Simulation summary

crystal  system  functional  remark  (0/-1) charge transition level above the a-Si3N4 VBM [eV]
N dangling bond (backed by two Si) near the interface of SiO2 on Si3N4 (model 2)  1.2 Å into the a-Si3N4 from interface 2  TASK  one site in one model; the same calculation in HSE06 missed its lab check  1.19